First-principles data

Formula, Space group, System, Method, Remark, Result
sapphire (alumina), -, "interstitial Zr atom (Zr_i), at the energy minimum of the migration path", DFT-r2SCAN, a rival form or path lies close; not checked against measurements, "relaxation volume (charge +2, Fermi level at the valence band top) 28.8 Å³; relaxation volume (charge +2, Fermi level at the conduction band bottom) 44.7 Å³"
4H-silicon carbide, "P6_3mc, hexagonal", "B-B pair (B_Si–B_Si), lowest-energy configuration for each charge state", DFT-HSE06, not checked against measurements, "relaxation volume (charge 0) -9.7 Å³; slope of the formation energy with tensile biaxial strain in the (001) plane (charge 0) 253 meV/%; slope of the formation energy with tensile strain under uniaxial stress along [100] (charge 0, minimum over orientations) 43 meV/%; slope of the formation energy with tensile strain under uniaxial stress along [100] (charge 0, maximum over orientations) 139 meV/%"
β-silicon nitride, -, "Re dopant on a Si site (Re_Si), lowest-energy configuration for each charge state", DD-r2SCAN, not checked against measurements, relaxation volume (charge 0) 7.9 Å³
zinc-blende GaAs, F-43m, "P on Ga's site, in its lowest form at each charge", DFT-HSE06, -, "relaxation volume (charge +2, Fermi level at the valence band top) 0.7 Å³; relaxation volume (charge +2, Fermi level at the conduction band bottom) 38.2 Å³; slope of the formation energy with tensile biaxial strain in the (001) plane (charge +2, Fermi level at the valence band top) -3 meV/%; slope of the formation energy with tensile strain under uniaxial stress along [110] (charge +2, Fermi level at the valence band top) -2 meV/%"
bixbyite indium oxide, -, "interstitial F atom (F_i), lowest-energy configuration for each charge state", HSEsol, the same atoms are lower as another defect; not checked against measurements, "relaxation volume (charge +1, Fermi level at the valence band top) 8.6 Å³; relaxation volume (charge +1, Fermi level at the conduction band bottom) 14.2 Å³"
monoclinic gallium oxide, -, "N-Li pair (N_O–Li_i), lowest-energy configuration for each charge state", DFT-HSE06, not checked against measurements, relaxation volume (charge 0) 8.8 Å³; slope of the formation energy with tensile biaxial strain in the (001) plane (charge 0) -202 meV/%; slope of the formation energy with tensile strain under uniaxial stress along [100] (charge 0) -121 meV/%
Al3Nb (niobium trialuminide), "I4/mmm, tetragonal", "F substituting for Al in an off-center position, 2b sublattice of Al, Strukturbericht D0_22", DFT-r2SCAN, -, relaxation volume (256-site supercell) 3.7 Å³; distance from the defect atom to the nearest Al atom 1.88 Å; displacement of the F defect atom from the center of its site 1.11 Å; Bader charge of the F defect atom -0.94 e
monoclinic zirconia, "P2_1/c, monoclinic", "interstitial Cu atom (Cu_i), at the energy minimum of the migration path", DFT-PBEsol, not checked against measurements, "relaxation volume (charge +1, Fermi level at the valence band top) 5.3 Å³; relaxation volume (charge +1, Fermi level at the conduction band bottom) 6.2 Å³"